First-principles data

[DFT-r2SCAN] Mg3TcN4 (space group Pmn21): average Mg Bader charge = 1.70 e, average Tc Bader charge = 1.89 e, average N Bader charge = -1.75 e
[r2SCAN+rVV10] Cs3PaSe4 (space group Cmmm): hole eff. mass (b direction) = 0.84 mₑ, effective mass of holes in the c direction = 1.0 mₑ, effective hole mass parallel to a = 1.5 mₑ
[DFT-r2SCAN] La2Pd4CuSi3 (space group P-4m2): wavelength of the dip in R(λ) = 580 nm, reflectance R(λ_dip) = 44 %
[DFT-r2SCAN] Mg2Pd2Zn3 (space group C2/m): nearest-neighbour Zn–Zn distance = 2.59 Å, closest Pd–Zn contact distance = 2.62 Å, nearest-neighbour Mg–Mg distance = 2.75 Å
[DFT-r2SCAN] ZrPtIn (space group P-62c): mean interband ε″ (800–2500 nm) = 26
[DFT-r2SCAN] BaAgAu2Sn (space group I-4m2): Re εr at 633 nm wavelength = -9.7, absorptive part ε2 of the complex permittivity for 633 nm light = 17
[DFT-r2SCAN] TiW3N4 (space group Pm-3m): number of electrons in occupied 3d states per Ti atom = 2.6, Ti 3d-band center vs. EF (occupied states) = -3.97 eV, number of electrons in occupied 5d states per W atom = 4.3, W 5d-band center vs. EF (occupied states) = -4.62 eV, number of electrons in occupied 2p states per N atom = 4.2, N 2p-band center vs. EF (occupied states) = -7.07 eV
[r2SCAN+rVV10] In2SnSe4 (space group C2/m): ΔEf = -0.58 eV per atom
[r2SCAN shifted to the HSE06 gap] Zn3BeS4 (space group R3m): RI at 589 nm (polarization ⊥ c) = 2.34, refractive index n in the crystallographic c direction at λ = 589 nm = 2.36
[r2SCAN+rVV10] CsBaVTe4 (space group P21/m): average volume of cesium atoms by Bader partitioning = 39.3 Å^3, average volume of barium atoms by Bader partitioning = 28.9 Å^3, average volume of vanadium atoms by Bader partitioning = 12.5 Å^3, average volume of tellurium atoms by Bader partitioning = 48.0 Å^3
[DFT-r2SCAN] Sc2AlSnC (space group P4/mmm): number of electrons in occupied 3d states per Sc atom = 1.9, Sc 3d-band center vs. EF (occupied states) = -2.77 eV, number of electrons in occupied 3p states per Al atom = 1.9, number of electrons in occupied 5s states per Sn atom = 1.4, Sn 5s-band center vs. EF (occupied states) = -8.23 eV, number of electrons in occupied 5p states per Sn atom = 3.2
[DFT-r2SCAN] Ni4RuAl5 (space group P4/mmm): number of electrons in occupied 3d states per Ni atom = 9.0, Ni 3d-band center vs. EF (occupied states) = -2.33 eV, number of electrons in occupied 4d states per Ru atom = 7.7, Ru 4d-band center vs. EF (occupied states) = -2.45 eV, number of electrons in occupied 3p states per Al atom = 2.3, Al 3p-band center vs. EF (occupied states) = -4.41 eV
[DFT-HSE06] LaSeCl (space group Pnma): calculated smallest direct gap = 2.09 eV, calculated Eg^SOC = 2.01 eV
[DFT-HSE06] AgInSiSe4 (space group I-4): calculated smallest direct gap = 2.26 eV, calculated Eg^SOC = 2.25 eV
[DFT-r2SCAN] V6BC3 (space group P21/m): closest V–C contact distance = 1.99 Å, closest V–B contact distance = 2.17 Å
[DFT-r2SCAN] YFePd6 (space group P4/mmm): fractional change in magnetic moment per fractional change in volume = 0.06, incompressibility K = 156 GPa
[DFT-r2SCAN] LiPoO2Br (space group P21/m): average volume of lithium atoms by Bader partitioning = 3.5 Å^3, average volume of polonium atoms by Bader partitioning = 18.6 Å^3, average volume of oxygen atoms by Bader partitioning = 16.4 Å^3, average volume of bromine atoms by Bader partitioning = 38.7 Å^3
[DFT-r2SCAN] BaAg3Ga2 (space group Cmcm): abs. cross section per particle volume (small sphere in water, 400–700 nm) = 19 μm²/μm³, abs. cross section per particle volume (small sphere in water, 700–1350 nm) = 4.6 μm²/μm³
[DFT-r2SCAN] FePt2Au (space group R-3m): imaginary dielectric function ε2 (interband only) at 3 eV = 12, imaginary dielectric function ε2 (interband only) at 5 eV = 5.9
[r2SCAN+rVV10] Ra4PoI5 (space group Immm): Ra 6d partial density of states at the Fermi level per eV per Ra atom = 0.70, Po 6p partial density of states at the Fermi level per eV per Po atom = 0.031, I 5p partial density of states at the Fermi level per eV per I atom = 0.027
[r2SCAN+rVV10] C17H16O2S (space group P-1): average volume of carbon atoms by Bader partitioning = 10.7 Å^3, average volume of hydrogen atoms by Bader partitioning = 6.5 Å^3, average volume of oxygen atoms by Bader partitioning = 18.2 Å^3, average volume of sulfur atoms by Bader partitioning = 6.9 Å^3
[DFT-r2SCAN] Sc5CoIr4 (space group P4/mmm): Sc 3d partial density of states at the Fermi level per eV per Sc atom = 0.13, Co 3d partial density of states at the Fermi level per eV per Co atom = 0.18, Ir 5d partial density of states at the Fermi level per eV per Ir atom = 0.15
[r2SCAN+rVV10] In4BiTe2 (space group I41/amd): imaginary dielectric function ε2 (interband only) at 0.5 eV = 62, imaginary dielectric function ε2 (interband only) at 0.75 eV = 40, imaginary dielectric function ε2 (interband only) at 1 eV = 29, imaginary dielectric function ε2 (interband only) at 1.25 eV = 24, imaginary dielectric function ε2 (interband only) at 1.5 eV = 21, imaginary dielectric function ε2 (interband only) at 2 eV = 23
[r2SCAN with spin–orbit coupling] CsSbO2 (space group C2/c): VB spin splitting = 0.00 meV, k-linear spin-splitting coefficient of the valence band = 0.00 eV Å, conduction-band spin splitting = 0.00 meV, spin-splitting strength α in the conduction band = 0.00 eV Å
[r2SCAN+rVV10] KSrAsCl6 (space group P312): average volume of potassium atoms by Bader partitioning = 21.9 Å^3, average volume of strontium atoms by Bader partitioning = 19.0 Å^3, average volume of arsenic atoms by Bader partitioning = 14.0 Å^3, average volume of chlorine atoms by Bader partitioning = 35.2 Å^3
[DFT-r2SCAN] BaFe2C2 (space group I4/mmm): 450 nm reflectance = 31 %, 550 nm reflectance = 42 %, 633 nm reflectance = 52 %, 650 nm reflectance = 53 %
[r2SCAN with spin–orbit coupling] PbSn2Br6 (space group R-3m): VB spin splitting = 0.00 meV, k-linear spin-splitting coefficient of the valence band = 0.00 eV Å, conduction-band spin splitting = 0.00 meV, spin-splitting strength α in the conduction band = 0.00 eV Å
[r2SCAN+rVV10] Ag2Ti2P2S11 (space group Pnma): hole eff. mass (b direction) = 0.49 mₑ, effective hole mass parallel to a = 5.3 mₑ, effective mass of holes in the c direction = 9.7 mₑ
[r2SCAN+U] Rb3K2PuO6 (space group C2/m): number of electrons in occupied 5f states per Pu atom = 4.7, VBM-referenced center of mass of the occupied Pu 5f partial DOS = -1.41 eV, number of electrons in occupied 2p states per O atom = 4.8, VBM-referenced center of mass of the occupied O 2p partial DOS = -1.32 eV
[DFT-r2SCAN] Y4Ag2AuGa (space group R-3m): unscreened Drude plasma energy = 3.76 eV, lowest bare plasma energy over all polarisations = 3.66 eV, lowest plasmon frequency = 11.83 eV, solar absorptivity of the opaque material = 46 %, light transmittance τv of a 10 nm layer = 37 %, energy width ΔE of the hyperbolic window = 0.00 eV
[DFT-HSE06] Na2ZnSi3O8 (space group P21): calculated bandgap = 5.92 eV
[DFT-r2SCAN] Pt4GaGe (space group P4/mmm): imaginary dielectric function ε2 (interband only) at 3 eV = 12, imaginary dielectric function ε2 (interband only) at 5 eV = 7.7